When the reaction [C8H17S]* + Ru(tmm)(CO)3 → [C8H17S]Ru(tmm)(CO)2* + CO (Ru(tmm)(CO)3 = tricarbonyl(trimethylenemethane)ruthenium) at a full inhibitor layer of 1-octanethiol (bound by OctSH → C8H17S* + ½ H2; 5.6 per nm²) on pristine TiN(100) (1.78 nm² supercell, gas pressure 10 Pa) is calculated with transition-state theory on rev-vdW-DF2//r2SCAN+rVV10 (remark: not checked against measurements; a structure isn't fully relaxed; from a constrained structure, not a true saddle; with estimated vibrations), the log10 of the forward rate constant from the adsorbed state (s⁻¹) at 250 °C is -103.2.

We ran transition-state theory on optB88-vdW//r2SCAN+rVV10 on the reaction [C2H6N]* + Ru(EtCp)2 → EtCp* + [C2H6N]Ru(EtCp) (Ru(EtCp)2 = bis(ethylcyclopentadienyl)ruthenium) at a full inhibitor layer of (dimethylamino)trimethylsilane (bound by SiMe3(NMe2) → SiC3H9* + C2H6N*; 1.2 per nm²) on W(110) with a (2×1) overlayer of 0.5 ML O in threefold hollow sites (1.70 nm² supercell, gas pressure 10 Pa) (remark: not checked against measurements; an inhibitor lifts off the surface, over an unknown barrier; from a constrained structure, not a true saddle; with estimated vibrations) and found that its log10 of the forward rate constant from the adsorbed state (s⁻¹) at 250 °C is -21.9.

We ran r2SCAN+rVV10 on the reaction N-H* + Ru(tmm)(CO)3 → N-Ru(CO)3(tmm·H)* (Ru(tmm)(CO)3 = tricarbonyl(trimethylenemethane)ruthenium) on amine-functionalized monoclinic HfO2(001) bearing 3.8 bridging NH2 and 3.8 bridging OH groups per square nanometer (simulation cell cross-section 1.06 nm²) (remark: this method missed its lab check on barriers; the slab has a lower form) and found that its transition-state energy relative to the separated reactants is 0.91 eV.

We ran transition-state theory on optB88-vdW//r2SCAN+rVV10 on the reaction O-H* + NiCp2 → O-Ni(C5H5)* + CpH (NiCp2 = bis(cyclopentadienyl)nickel) on methylated a-SiO2 (SiOCH model) with 2.8 Si-CH3 and 1.4 OH per nm² (1.45 nm² supercell, gas pressure 10 Pa) (remark: r2SCAN+rVV10 missed its lab check on sticking probabilities; one patch of a glass that a learned potential made; the slab may have a lower form) and found that its Arrhenius Ea of the reaction from the adsorbed state at 250 °C is 0.70 eV, its log10 of the forward rate constant from the adsorbed state (s⁻¹) at 250 °C is 5.2 and its base-10 logarithm of the reactive sticking coefficient, 250 °C is -4.7.

When H2O adsorbed on a full inhibitor layer of butyl(dimethylamino)dimethylsilane (bound by SiMe2(nBu)(NMe2) → SiC8H20N* + ½ H2; 1.3 per nm²) on bare (111) face of copper (simulation cell cross-section 1.48 nm²) is calculated with optB88-vdW//r2SCAN+rVV10 (remark: r2SCAN+rVV10 missed its lab check on layers' densities and losses), the E_ads of the molecule (negative = bound) is -0.42 eV.

We ran r2SCAN+rVV10 on the reaction MeSO3H → CH3O3S* + H* (by C-H scission; MeSO3H = methanesulfonic acid) on bare (0001) face of ruthenium (simulation cell cross-section 1.01 nm²) (remark: this method missed its lab check on barriers; a lower, reacted state exists) and found that its reaction barrier from the adsorbed state is 0.58 eV.